DFT results

CuO2 [Pbca] by r²SCAN+U+rVV10 → magnetic moment 0.00 μB/atom
(112)-oriented AlRe4WTa2 surface [I4/mmm, no. 139] by r2SCAN → surface energy 3.52 J/m2